HSE06 predicts that palladium incorporated on the aluminum sublattice (Pd$_\text{Al}$) in GaAlSb$_2$ (P-4m2) (ordered alloy) has a distance from the Pd atom to its nearest neighbour, Sb (charge 0) of 2.59 Å, a displacement of the Pd atom from the lattice site (charge 0) of 0.10 Å, a distance from the Pd atom to its nearest neighbour, Sb (charge -1) of 2.59 Å, a displacement of the Pd atom from the lattice site (charge -1) of 0.10 Å, a distance from the Pd atom to its nearest neighbour, Sb (charge -2) of 2.57 Å and a displacement of the Pd atom from the lattice site (charge -2) of 0.04 Å.